Simulation summary

4H-SiC (P63mc) with In on 2.08% of the C sites (1.0×10²¹ cm⁻³) (periodic array of neutral dopants, site beside 4 Si (hexagonal), at the undoped r2SCAN lattice, site symmetry 3m, no spin-orbit coupling) was studied in HSE06 on r2SCAN geometries (remark: not checked against measurements; another form is close in energy, and other methods may prefer it; one dopant per cell can't show mixed charge states), where its number of itinerant carriers in the host bands per dopant equals 0.00.